Simulation summary

- Ge3Se2Br2 (Cm, monoclinic): r2SCAN+rVV10 density 4.95 g/cm^3, decomposition energy (negative if stable) 54 meV/atom, cohesion energy 3.26 eV atom⁻¹
- Bi6WO12 (R-3, rhombohedral): r2SCAN density 9.19 g/cm^3, decomposition energy (negative if stable) 12 meV/atom, cohesion energy 4.47 eV atom⁻¹
- Pt2InBi (P-6m2): r2SCAN density 13.75 g/cm^3, decomposition energy (negative if stable) 10 meV/atom, cohesion energy 4.47 eV atom⁻¹, density of states at the Fermi level 0.40 per eV per atom
- TiOCl2 (Imm2, orthorhombic): r2SCAN+rVV10 density 2.90 g/cm^3, decomposition energy (negative if stable) 92 meV/atom, cohesion energy 4.96 eV atom⁻¹; vs measured: TiOCl2 (cubic): density = 2.44 g/cm³ (X-ray diffraction)
- KTl2Bi (Fm-3m): r2SCAN+rVV10 density 8.52 g/cm^3, decomposition energy (negative if stable) 0 meV/atom, cohesion energy 2.29 eV atom⁻¹, density of states at the Fermi level 0.16 per eV per atom
- ThBeAlSi2 (P3m1, trigonal): r2SCAN density 5.47 g/cm^3, cohesion energy 4.80 eV atom⁻¹, density of states at the Fermi level 0.367 per eV per atom
- SnAs (F-43m, cubic): r2SCAN+rVV10 density 5.03 g/cm^3, cohesion energy 3.09 eV atom⁻¹, density of states at the Fermi level 1.083 per eV per atom
- Lu2Rh2Pb (Cmmm, orthorhombic): PBEsol density 12.04 g/cm^3, density of states at the Fermi level 0.60 per eV per atom
- CsSrI3 (Pm-3m): r2SCAN density 3.76 g/cm^3, decomposition energy (negative if stable) 39 meV/atom, cohesion energy 3.13 eV atom⁻¹; vs measured: CsSrI3 (Cmcm): density = 4.25 g/cm³ (single crystal, Eu-doped)
- TcN (P63/mmc, hexagonal): r2SCAN density 9.71 g/cm^3, decomposition energy (negative if stable) 179 meV/atom, density of states at the Fermi level 0.63 per eV per atom
- Rb2LiScCl6 (Fm-3m, cubic): r2SCAN density 2.81 g/cm^3, decomposition energy (negative if stable) -13 meV/atom, cohesion energy 3.85 eV atom⁻¹
- Tl2TeS3 (Pnma): r2SCAN+rVV10 density 5.44 g/cm^3, decomposition energy (negative if stable) 76 meV/atom, cohesion energy 2.95 eV atom⁻¹